Computed values

Q: What does r2SCAN give for TaTi₂C₃ in No. 187?
A: The E_form is -0.32 eV atom⁻¹.

Task: estimate the HSE06 result for Si₆GeC₅ in No. 157 (+4.5% shear strain between [1-100] and [0001]).
Answer: softest optical mode frequency at q = 0 (negative if unstable) 188.1 1/cm

Task: estimate the r2SCAN result for CuGaSi₂O₆ in No. 155.
Answer: E_form -2.01 eV atom⁻¹

Q: What does PBEsol give for Hf₂ZrS₆ in No. 8 (+1% uniaxial strain along [100])?
A: The E(ε) − E(0) is 0.630 meV/atom and the uniaxial normal stress (compression negative) is 0.933 GPa.